Simulation summary

With r2SCAN+rVV10 with HSE06 band edges, we obtain for the single-layer h-BN/PtTe2 interface an n-type Schottky barrier of 3.15 eV and a p-type Schottky barrier of 2.47 eV.
Calculations on Ca-terminated CaSnO3(010) covered by Fe(110) with r2SCAN+rVV10 with HSE06 band edges yield an n-type Schottky barrier of 0.36 eV.
Calculations on a SrSi/Si(110) Schottky contact, with segregated C with r2SCAN with HSE06 band edges (remark: this method failed its lab check) yield an n-type Schottky barrier of 0.51 eV and a p-type Schottky barrier of 0.61 eV.
Calculations on a Zn/InGaP2(001) Schottky contact with r2SCAN with HSE06 band edges (remark: this method failed a lab check: a barrier's change between two contacts on one III–V crystal; this method failed a lab check: a barrier's change between two nitrides or other such compounds on Si or Ge) yield an n-type Schottky barrier of 0.89 eV and a p-type Schottky barrier of 0.84 eV.
Calculations on Ni in place of W at the interface of WSi2(110) on Si(111) (1.95×10¹⁴ per cm²) with DFT-r2SCAN (remark: another sort of site lies lower; a lone dopant may differ; an idealized interface; this method failed its lab check) yield a Schottky barrier height for electrons of 0.33 eV and a hole Schottky barrier height of 0.45 eV.
Calculations on a-Dy0.7Ta0.3O1.54N0.17 in contact with GaAs with r2SCAN with hybrid band edges (remark: a learned potential made the glass; this method failed its lab check; 4f levels left out) yield a conduction-band offset ΔEc (barrier for electrons) of 1.532 eV and a valence-band offset ΔEv (barrier for holes) of 2.531 eV.
Calculations on the C49-TiSi2(021)/Si(110) contact with DFT-HSE06 (remark: an idealized interface; the same calculation in r2SCAN failed its lab check) yield a Schottky barrier height for electrons of 0.56 eV and a hole Schottky barrier height of 0.59 eV.
Calculations on the tetragonal TiAl(001)/orthorhombic BaGeO3(001) interface with r2SCAN+rVV10 with HSE06 band edges (remark: this method failed a lab check: a barrier's change between two metals on one substrate) yield an n-type Schottky barrier of 0.33 eV and a p-type Schottky barrier of 5.18 eV.
Calculations on the rock-salt TbTe(100)/hexagonal GdInO3(10-10) interface with r2SCAN+rVV10 with HSE06 band edges (remark: this method failed a lab check: a barrier's change between two metals on one substrate; 4f levels left out) yield an n-type Schottky barrier of 0.01 eV and a p-type Schottky barrier of 3.54 eV.
Calculations on an Y2In/c-BN(110) Schottky contact with r2SCAN with HSE06 band edges (remark: this method failed its lab check) yield an n-type Schottky barrier of 3.11 eV and a p-type Schottky barrier of 2.67 eV.
With r2SCAN+rVV10 with HSE06 band edges, we obtain for Pm-3m Ni3Ge(111) on P-3m1 ZrSe2(0001) (remark: this method failed a lab check: a barrier's change between two metals on one substrate) an n-type Schottky barrier of 0.15 eV and a p-type Schottky barrier of 0.69 eV.
With r2SCAN+rVV10 with HSE06 band edges, we obtain for Mo(110) on Si2N2O(010) (sinoite structure) an n-type Schottky barrier of 3.91 eV.
With r2SCAN with HSE06 band edges, we obtain for a Pd2Ge/SiGe(110) Schottky contact an n-type Schottky barrier of 0.77 eV and a p-type Schottky barrier of 0.26 eV.
Calculations on NiSi2 on Si(110), with segregated Bi with r2SCAN with HSE06 band edges (remark: this method failed its lab check) yield an n-type Schottky barrier of 0.33 eV and a p-type Schottky barrier of 0.79 eV.
With r2SCAN+rVV10 with HSE06 band edges, we obtain for the CrB-type TaB(001)/hexagonal MoSe2(0001) interface (remark: this method failed a lab check: a barrier's change between two metals on one substrate) an n-type Schottky barrier of 0.40 eV and a p-type Schottky barrier of 1.00 eV.
With r2SCAN+rVV10 with HSE06 band edges, we obtain for the trigonal Zr5Te6(11-20)/SiO2(110) (I-42d) interface (remark: this method failed a lab check: a barrier's change between two metals on one substrate) an n-type Schottky barrier of 2.85 eV and a p-type Schottky barrier of 4.98 eV.
Calculations on a Zr5Ge3/SiGe(100) Schottky contact with r2SCAN with HSE06 band edges yield an n-type Schottky barrier of 0.47 eV and a p-type Schottky barrier of 0.57 eV.
Calculations on the cubic NdSe(100)/cubic ScF3(100) interface with r2SCAN+rVV10 with HSE06 band edges (remark: this method failed a lab check: a barrier's change between two metals on one substrate; 4f levels left out) yield an n-type Schottky barrier of 0.78 eV and a p-type Schottky barrier of 8.02 eV.
With r2SCAN with HSE06 band edges, we obtain for TaIr3 on GaN(10-10) (remark: this method failed its lab check) an n-type Schottky barrier of 0.92 eV and a p-type Schottky barrier of 2.23 eV.
With r2SCAN+rVV10 with HSE06 band edges, we obtain for the single-layer ZrSe3/Pt(100) interface (remark: the sheet didn't stay whole; this method failed a lab check: a barrier's change between two contacts, against spectra) an n-type Schottky barrier of 0.247 eV and a p-type Schottky barrier of 0.977 eV.
Calculations on Sc substituting for Ni at the NiSi2(110)/Si(110) interface (1.59×10¹⁴ cm⁻²) with DFT-HSE06 (remark: another sort of site lies lower; a lone dopant may differ; an idealized interface; the same calculation in r2SCAN failed its lab check) yield a Schottky barrier height for electrons of 0.27 eV and a hole Schottky barrier height of 0.88 eV.
Calculations on the α2-Ti3Al(0001)/trigonal ZrSe2(0001) interface with r2SCAN+rVV10 with HSE06 band edges (remark: this method failed a lab check: a barrier's change between two metals on one substrate) yield an n-type Schottky barrier of 0.12 eV and a p-type Schottky barrier of 0.72 eV.
With r2SCAN with HSE06 band edges, we obtain for ZrIr2 on AlN(000-1) (remark: this method failed its lab check) an n-type Schottky barrier of 1.55 eV and a p-type Schottky barrier of 4.05 eV.
Calculations on a MoN/α-Ga2O3(11-20) Schottky contact with r2SCAN with HSE06 band edges (remark: this method failed its lab check) yield an n-type Schottky barrier of 0.32 eV and a p-type Schottky barrier of 4.30 eV.
Calculations on the AlB2-type YSi2(10-11)/orthorhombic Sb2S3(100) interface with r2SCAN+rVV10 with HSE06 band edges (remark: this method failed a lab check: a barrier's change between two metals on one substrate) yield an n-type Schottky barrier of 0.36 eV and a p-type Schottky barrier of 1.42 eV.
With r2SCAN with HSE06 band edges, we obtain for VPt2 on Ge(111) (remark: this method failed its lab check) an n-type Schottky barrier of 0.63 eV and a p-type Schottky barrier of 0.02 eV.
Calculations on SrSi on Si(111), with segregated Se with r2SCAN with HSE06 band edges (remark: this method failed its lab check) yield an n-type Schottky barrier of 0.72 eV and a p-type Schottky barrier of 0.40 eV.
With r2SCAN with HSE06 band edges, we obtain for a NbO/Ge(111) Schottky contact (remark: this method failed its lab check) an n-type Schottky barrier of 0.58 eV and a p-type Schottky barrier of 0.07 eV.
Calculations on the trigonal Ti3O(10-10)/cubic ZnS(110) interface with r2SCAN+rVV10 with HSE06 band edges (remark: this method failed a lab check: a barrier's change between two metals on one substrate) yield an n-type Schottky barrier of 1.39 eV and a p-type Schottky barrier of 2.01 eV.
Calculations on a C49-TiSi2/BP(001) Schottky contact with r2SCAN with HSE06 band edges (remark: this method failed a lab check: a barrier's change between two contacts on one III–V crystal; this method failed a lab check: a barrier's change between two nitrides or other such compounds on Si or Ge) yield an n-type Schottky barrier of 0.94 eV and a p-type Schottky barrier of 1.00 eV.
Calculations on the MAX-phase Ti2AlN(0001)/rhombohedral InSe(0001) interface with r2SCAN+rVV10 with HSE06 band edges (remark: this method failed a lab check: a barrier's change between two metals on one substrate) yield an n-type Schottky barrier of 0.54 eV and a p-type Schottky barrier of 0.58 eV.
With r2SCAN with HSE06 band edges, we obtain for an YSn3/AlGaN2(000-1) Schottky contact (remark: this method failed its lab check) an n-type Schottky barrier of 1.69 eV and a p-type Schottky barrier of 2.50 eV.